Calculations on monoclinic BaMgH2O2At2 [Cm] with PBEsol yield a me* of 0.24 mₑ.